Calculated properties

| Compound | System | Method | Remark | Saturation coverage (until sites run out or further molecules gain over 0.5 eV less than the first) [molecules per nm²] |
|---|---|---|---|---|
| methylated amorphous SiO2 as a model for SiOCH, with 2.8 Si–CH3 nm⁻² and 1.4 OH nm⁻² | inhibitor layer of HCOOH (bound by HCOOH + OH* → CHO2* + H2O), 1.45 nm² supercell | optB88-vdW//r2SCAN+rVV10 | r2SCAN+rVV10 missed its lab check on layers' densities and losses; another form might fill its gaps; one patch of a glass that a learned potential made; the full layer is unfavourable at 200 °C and 100 Pa; the slab may have a lower form | 1.4 |